compound  case  theory  remark  result
alpha-GaN  vacancy-Mn pair (VN–MnGa), charge +2, spin 3/2, about Cs symmetry, nucleus: Ga with 4 N at 1.93 to 1.95 Å, 3.24 Å from the atom with the most spin, mean of 2 alike  DFT-HSE06  may be spin-contaminated  ⁶⁹Ga nuclear quadrupole coupling eQV_zz/h -6.60 MHz; EFG asymmetry parameter η 0.50; spin density integrated over the atom's Voronoi cell 0.013 electrons; s-orbital spin population in the atom's PAW sphere 0.004 electrons; N_p↑ − N_p↓ in the atom's PAW sphere 0.007 electrons; d-orbital spin population in the atom's PAW sphere 0.003 electrons
monoclinic Ga2O3  Ir atom occupying a Ga lattice site (IrGa), charge +1, spin 1/2, on the Ga site with 6 O at a mean 2.00 Å, about Cs symmetry, nucleus: Ga with 4 O at 1.82 to 1.88 Å, 3.37 Å from the atom with the most spin, mean of 2 alike  PBEsol on HSE06 geometries  the sign means little, as η is near 1  ⁶⁹Ga nuclear quadrupole coupling eQV_zz/h -20.9 MHz